First-principles data

DFT (r2SCAN) run on Hf2ZrNi4Sb4 [I-42m], for T = 600 K finished: cubic forces at classical thermal displacements percent of harmonic = 19, four phonon percent of heat carrying phonons scattering = 5, tunnelling percent of conductivity = 5
DFT (r2SCAN) run on TlCu2O2 [Imma] finished: vibrational free energy (50 K) = 46 meV/atom, vibrational free energy (100 K) = 41 meV/atom, vibrational free energy (200 K) = 22 meV/atom, vibrational free energy (298 K) = -6 meV/atom, vibrational free energy (600 K) = -132 meV/atom, vibrational free energy (1000 K) = -356 meV/atom
DFT (r2SCAN) run on Ta2Co2GaSb [I-42d], for T = 600 K finished: frequency below which heat is carried (50%) = 68 cm-1, frequency below which heat is carried (90%) = 141 cm-1
DFT (r2SCAN) run on Zr2FePdBi2 [I-42d] finished: rms displacement along one axis at 0 K (Zr) = 0.036 Å, rms displacement along one axis at 0 K (Fe) = 0.040 Å, rms displacement along one axis at 0 K (Pd) = 0.035 Å, rms displacement along one axis at 0 K (Bi) = 0.030 Å
DFT (r2SCAN) run on La3Ga5HfO14 [P321] (remark: without LO-TO splitting) finished: top optical phonon = 754 cm⁻¹
r²SCAN+rVV10 run on Ba2InSbO [P21/m], at 300 K finished: frequency below which heat is carried (50%) = 35 cm-1, frequency below which heat is carried (90%) = 92 cm-1
r²SCAN+rVV10 and r²SCAN run on AgIn3P2Te2 [P-4m2] finished: largest shear thickness coupling k2 = 0.1 %, largest clamped film e31f = 0.09 C/m², largest harvesting figure = 0.1 GPa
r²SCAN and r²SCAN+rVV10 run on InAl2As3 [Cc] finished: electronic permittivity = 9.20, ionic permittivity = 2.32, refractive index = 3.03, birefringence = 0.025, reflectance below the gap = 0.254, electronic polarisability = 25.5 Å³ per formula unit
DFT (r2SCAN) run on Ba3Ho4O9 [R32] finished: elastic constant (C11) = 199 GPa, elastic constant (C12) = 88.4 GPa, elastic constant (C13) = 60.2 GPa, elastic constant (C33) = 221 GPa, elastic constant (C44) = 42.5 GPa, elastic constant (C14) = -5.1 GPa
hybrid DFT (HSE06) run on Na2Ti3O7-type Li2Ti3O7 finished: electronic permittivity = 4.20, refractive index = 2.05, birefringence = 0.222, reflectance below the gap = 0.118, electronic polarisability = 16.1 Å³ per formula unit
DFT (r2SCAN) run on ilmenite-type MgSnO3 [R-3], for T = 600 K finished: lattice thermal conductivity = 6.2 W/(m K), isotopically pure lattice thermal conductivity = 6.3 W/(m K), lattice thermal conductivity in 100 nm grains = 4.2 W/(m K), lattice thermal diffusivity = 1.8 mm²/s, isochoric heat capacity = 3.39 MJ/(m³ K), heat capacity weighted anharmonic linewidth percent of frequency = 2.9
r²SCAN+rVV10 run on Pr3Au3Bi4 [I-43d], for T = 300 K finished: frequency below which heat is carried (50%) = 22 cm-1, frequency below which heat is carried (90%) = 55 cm-1